First-principles data

SmRu₂Al₁₀ (Cmcm, #63) by r²SCAN => density ρ 4.91 g/cm^3, decomposition energy (negative if stable) -42 meV/atom, density of states at the Fermi energy 0.23 per eV per atom
HfSnTe₃ (R-3, #148) by r²SCAN => total magnetic moment per atom 0.00 μ_B/atom